The etch step (*Ge)2(*GeH)GeH + H2O(g) → (*Ge)(*GeH)GeH(OH) + *GeH (H2O breaking the Ge-Ge back bond) on (2×1)-reconstructed Ge(100) carrying one H on every dimer atom (simulation cell with a 1.28 nm² cross-section parallel to the surface) was studied in r²SCAN+rVV10, where its bond length of the newly formed Ge–O bond in the product state equals 1.79 Å and its bond length of the newly formed Ge–H bond in the product state equals 1.54 Å.